When wurtzite ZnS alloyed with Ca at 4.17% of the cation sites (stress-free, Zn46Ca2S48 SQS supercell, one configuration, monodomain) is calculated with r2SCAN+rVV10 (remark: not checked against measurements), the piezoelectric constant d33 is 4.2 pm/V, the piezoelectric constant d31 is -2.3 pm/V, the piezoelectric constant d15 is -5.5 pm/V and the piezoelectric constant d33,f of a clamped film (along c) is 2.48 pm/V.

We ran RPBE//rev-vdW-DF2 on the reaction Co(Me-amd)2* → Co(CH3NC(CH3)NCH2)(Me-amd)* + H* on Co/Si-terminated CoSi(100) precovered with 2.6 N(CH3)2 per nm² (1.56 nm² cell, Me-amd: N,N'-dimethylacetamidinate) (remark: the reactant is unbound in this method, so this means little) and found that its activation barrier from the adsorbed reactant is 1.68 eV.

We ran rev-vdW-DF2 on the band of the rock of CH3 bonded to Si (mixed with the antisymmetric Si-C stretch of CH3 bonded to Si; the 2nd highest in wavenumber of 3 such; 2 modes per cell) at the reacting site after the step SiMe3(NMe2) → SiMe3* + NMe2* on bare InAs(110) (1.6 nm² per periodic cell) (remark: the product may have lower forms) and found that its harmonic wavenumber (intensity-weighted mean) is 735 cm-1.

We ran HSE on Mg_Al–Si_Al in θ-Al2O3 (charge -1, spin 1/2, on the Al site with 4 O at a mean 1.77 Å and the Al site with 6 O at a mean 1.93 Å, about C1 symmetry, nucleus: Mg with 6 O at 2.00 to 2.13 Å, part of the defect, 3.36 Å from the atom with the most spin) (remark: this charge is never the stable one) and found that its quadrupole coupling eQVzz/h of ²⁵Mg is -5.01 MHz, its field-gradient asymmetry η is 0.43 and its net spin on the atom (in its Voronoi cell) is 0.000 electrons.

We ran LC-ωPBE-D3(BJ)/SMD//B3LYP-D4 on wet-chemical Si-H bond oxidation by aqueous H2O2 in a Si(SiH3)2(OH)-H cluster representing silicon (3 extra explicit H2O, [etchant] = 1 M, multistep oxidation pathway) (remark: this method missed its lab check; the change with temperature is unreliable) and found that its log10 of the Eyring rate per bond in s⁻¹ (80 °C, 1 mol/L of etchant) is -10.4.

We ran PBEsol ΔSCF on r2SCAN+rVV10 geometries on an Al atom (bonded to H and 2 C, and to 2 O of the surface) of intact adsorbed AlHMe2 on hydroxylated monoclinic HfO2(-111), with 2.3 terminal OH and 2.3 bridging OH per nm² (coverage 0.76 per nm²) (remark: its lab check passed, but had no case like this; its calibration, in a metal, may not carry over; a bond of the surface opens) and found that its core-level Al 2p3/2 binding energy (from the vacuum level of the adsorbate-free surface, calibrated to one measured line) is 78.00 eV.

When the etch step *Al + *OH + HI(g) → *Al-I + H2O(g) (HI turning OH into H2O) on (0001) surface of AlN with 3/4 of the first-layer aluminum atoms bonded to OH and 1/4 to H2O (A_cell = 1.00 nm²) is calculated with rev-vdW-DF2//r2SCAN+rVV10 (remark: not checked against measurements; other bonds change too; the polar slab has an unscreened field; the surface is metastable, as it has a lower form), the reaction energy (from the separated reactants to the separated products) is -0.08 eV.

We ran r2SCAN ΔSCF on r2SCAN+rVV10 geometries on a C atom (bonded to H and 2 C, and to Ta of the surface; C-C 1.47 to 1.57 Å, C-surface Ta 2.28 Å) of intact adsorbed MgCp2 on bare cubic TaN(100), distorted (coverage 0.65 per nm²) (remark: not checked against measurements; the thin slab distorts; the surface is metastable, as it has a lower form; partly dissociated, with a bond stretched by over 18%; the slab is probably too thin, so it may be 0.4 eV off) and found that its core-level C 1s binding-energy shift (relative to C bonded to H, 2 C and Mg in gaseous MgCp2, after adding the adsorbate-free surface's work function) is -2.71 eV, its initial-state part of the C 1s shift (relative to C bonded to H, 2 C and Mg in gaseous MgCp2, after adding the adsorbate-free surface's work function) is -0.24 eV and its final-state (screening) part of the C 1s shift (relative to C bonded to H, 2 C and Mg in gaseous MgCp2, after adding the adsorbate-free surface's work function) is -2.47 eV.

We ran HSE on B on Ge's site in α-quartz GeO2 (P3121) (net spin 2 μB at charge +1 and 1 μB at charge 0, in a metastable form at charge +1) (remark: the same atoms are lower as another defect; such energies were too low in their lab check) and found that its vertical emission energy if radiative (electron capture at charge +1) is 3.85 eV and its vertical photoionization energy (hole release from charge +1) is 1.73 eV.

We ran rev-vdW-DF2 on gaseous GaC9H23N2O, the monomer of Ga2(C7H17N2O)2(Me)4 (C7H17N2O has SMILES CN(C)CC([O-])CN(C)C) (from the crystal with space group P-1, 1 formula unit per primitive cell, hypothetical packing copied from the In analogue, an ordered model of a disordered crystal) and found that its lowest harmonic wavenumber is 19 cm-1.

We ran PW6B95-D3(BJ)//ωB97X-D3(BJ) on the insertion reaction SiBr4 + SiF2 → SiBr3SiBrF2 in the gas phase (remark: the same calculation in ωB97M-V missed its lab check on activation energies) and found that its activation enthalpy at 298 K (from separated reactants, singlet path) is 48.2 kJ/mol.

We ran TASK on an O vacancy near the interface of amorphous La2O3 on amorphous SiO2 (6.1 Å into the amorphous La2O3 from interface 1, at a site bonded to 4 La) (remark: one site in one model; the glass itself may hold the carrier; includes a wider rearrangement of the stack; not converged with the cell's size; the same calculation in HSE06 missed its lab check) and found that its transition level above valence band of amorphous La2O3 (+1/0) is 4.04 eV.

We ran RPBE//rev-vdW-DF2 on CH2CHCHC on the (100) surface of rhodium (remark: the same calculation in rev-vdW-DF2 missed its lab check) and found that its formation energy (against CH4(g) and H2(g)) is 4.64 eV.

When an ordered monolayer of the phosphonic acid C6H2F5O3P (R-PO(OH)2 → RPO3H* + H*, R = pentafluorophenyl, H* on a surface anion) on bare rutile SnO2(110) (3.11 molecules per nm², 2 per cell) is calculated with optB88-vdW on rev-vdW-DF2 geometries (remark: not checked against measurements; sensitive to the slab's thickness; protons moved, so the layer isn't quite the equation's product), the reaction energy per molecule (from the uncoated surface and the gas, negative if favourable) is -3.81 eV.

We ran r²SCAN on a Zn atom (bonded to 4 O; 3.98 Å from the defect) at an O vacancy (charge +2; the missing O was bonded to 4 Zn; nearest metals Zn at 1.9 Å, Zn at 2.0 Å, Zn at 2.2 Å, Zn at 2.5 Å and Zn at 3.4 Å) in amorphous InGaZnO_x (In/Ga/Zn molar ratio 1/1/4) (remark: not checked against measurements; a learned potential made the glass; includes a lasting rearrangement of the glass; without the cell's charged background, about 0.2 eV higher per unit of positive charge; with the core hole its sign may differ) and found that its initial-state Zn 1s binding-energy shift (relative to its element's mean in the defect-free film) is 0.86 eV and its initial-state Zn 1s binding-energy shift (relative to the same atom without the defect) is 0.80 eV.

We ran one-shot HSE06 on r2SCAN+rVV10 orbitals and geometries on a free-standing (111) film of 6 cation layers cut from monoclinic (P21/c) ZrO2 (bare, doped with 1 Ge for Zr per 49 Å² cell, dopants in the second cation layer) (remark: not checked against measurements) and found that its solution energy (taking up rutile GeO2 and giving off monoclinic ZrO2) is 0.725 eV per Ge.